Simulation summary

compound	space group	system	method	result	experimental value
BiGaCl$_{6}$	No. 148	in the unit cell of BiAlCl$_{6}$	PET-OMat-S+D3(BJ) (machine-learned potential)	elastic stiffness c44 27.44 GPa; isotropic Poisson ratio (VRH) 0.274; polycrystalline P-wave velocity 3.817 km s⁻¹; speed of sound (shear waves, polycrystal) 2.131 km s⁻¹; Debye temperature from elastic wave velocities 244.7 K	-
SrAuCdGe$_{2}$	No. 119	-	MACE-MPA-0 (machine-learned potential)	elastic stiffness c44 23.61 GPa; isotropic Poisson ratio (VRH) 0.325; polycrystalline P-wave velocity 3.384 km s⁻¹; speed of sound (shear waves, polycrystal) 1.722 km s⁻¹; Debye temperature from elastic wave velocities 202.6 K	-
Y2Hf2Rh3	R-3m	-	SevenNet-0 (machine-learned potential)	elastic stiffness c44 27.79 GPa; isotropic Poisson ratio (VRH) 0.399; polycrystalline P-wave velocity 3.413 km s⁻¹; speed of sound (shear waves, polycrystal) 1.398 km s⁻¹; Debye temperature from elastic wave velocities 168.6 K	-
CuAu-ordered InGaSb2	P-4m2	-	r²SCAN	elastic stiffness c44 34.55 GPa; isotropic Poisson ratio (VRH) 0.261; Vickers hardness (empirical model) 4.067 GPa; polycrystalline P-wave velocity 3.873 km s⁻¹; speed of sound (shear waves, polycrystal) 2.202 km s⁻¹; Debye temperature from elastic wave velocities 229.6 K	-
CClSb	I4mm	at 1.5 GPa	r2SCAN+D3(BJ)	elastic stiffness c44 -3.66 GPa	-
AgGaS$_{2}$	No. 115	-	PET-OMat-S (machine-learned potential)	elastic stiffness c44 30.10 GPa; isotropic Poisson ratio (VRH) 0.335; polycrystalline P-wave velocity 4.481 km s⁻¹; speed of sound (shear waves, polycrystal) 2.231 km s⁻¹; Debye temperature from elastic wave velocities 265.8 K	AgGaS2 (I-42d): Poisson's ratio = 0.37, Debye temperature = 255 K (T → 0 K)
Cd$_{2}$SnSiAs$_{4}$	No. 121	-	PET-MAD-S 1.6 (machine-learned potential)	elastic stiffness c44 39.02 GPa; isotropic Poisson ratio (VRH) 0.291; polycrystalline P-wave velocity 4.222 km s⁻¹; speed of sound (shear waves, polycrystal) 2.293 km s⁻¹; Debye temperature from elastic wave velocities 256.6 K	-
Zr4AgC2Bi	P-6m2	-	MACE-MPA-0 (machine-learned potential)	elastic stiffness c44 39.99 GPa; isotropic Poisson ratio (VRH) 0.320; polycrystalline P-wave velocity 4.754 km s⁻¹; speed of sound (shear waves, polycrystal) 2.447 km s⁻¹; Debye temperature from elastic wave velocities 310.2 K	-
MgCd$_{3}$Se$_{3}$Te	No. 156	-	PET-OMAD-S+D3(BJ) (machine-learned potential)	elastic stiffness c44 10.50 GPa; isotropic Poisson ratio (VRH) 0.389; polycrystalline P-wave velocity 3.506 km s⁻¹; speed of sound (shear waves, polycrystal) 1.493 km s⁻¹; Debye temperature from elastic wave velocities 165.2 K	-
V4Mn	R-3m	-	MACE-MPA-0 (machine-learned potential)	elastic stiffness c44 84.21 GPa; isotropic Poisson ratio (VRH) 0.346; polycrystalline P-wave velocity 6.657 km s⁻¹; speed of sound (shear waves, polycrystal) 3.229 km s⁻¹; Debye temperature from elastic wave velocities 462.4 K	-
Fe$_{2}$Ga	No. 164	-	PET-OMat-S (machine-learned potential)	elastic stiffness c44 53.90 GPa; isotropic Poisson ratio (VRH) 0.312; polycrystalline P-wave velocity 5.080 km s⁻¹; speed of sound (shear waves, polycrystal) 2.655 km s⁻¹; Debye temperature from elastic wave velocities 381.0 K	-
HfSc$_{2}$Cu	No. 123	-	PET-OMat-S (machine-learned potential)	elastic stiffness c44 50.31 GPa; isotropic Poisson ratio (VRH) 0.291; polycrystalline P-wave velocity 4.332 km s⁻¹; speed of sound (shear waves, polycrystal) 2.352 km s⁻¹; Debye temperature from elastic wave velocities 287.0 K	-
MnF$_{3}$	No. 221	-	r²SCAN	elastic stiffness c44 26.30 GPa; highest spin moment of any atom 3.814 μB; isotropic Poisson ratio (VRH) 0.312; polycrystalline P-wave velocity 7.440 km s⁻¹; speed of sound (shear waves, polycrystal) 3.891 km s⁻¹; Debye temperature from elastic wave velocities 537.4 K	MnF3 (monoclinic, C2/c): ordered moment = 4 μB (for Mn, neutron diffraction)
Cd$_{2}$Mg$_{5}$S$_{4}$Se$_{3}$	No. 160	-	PET-MAD-S 1.6+D3(BJ) (machine-learned potential)	elastic stiffness c44 15.26 GPa; isotropic Poisson ratio (VRH) 0.358; polycrystalline P-wave velocity 4.759 km s⁻¹; speed of sound (shear waves, polycrystal) 2.236 km s⁻¹; Debye temperature from elastic wave velocities 257.8 K	-
Fe$_{4}$MnPd$_{2}$Ni	No. 123	-	MACE-MPA-0 (machine-learned potential)	elastic stiffness c44 96.93 GPa; isotropic Poisson ratio (VRH) 0.305; polycrystalline P-wave velocity 5.050 km s⁻¹; speed of sound (shear waves, polycrystal) 2.676 km s⁻¹; Debye temperature from elastic wave velocities 378.8 K	-
Ta2VN3	P-6	-	PET-OMat-S (machine-learned potential)	elastic stiffness c44 151.2 GPa; isotropic Poisson ratio (VRH) 0.275; polycrystalline P-wave velocity 6.425 km s⁻¹; speed of sound (shear waves, polycrystal) 3.582 km s⁻¹; Debye temperature from elastic wave velocities 536.6 K	-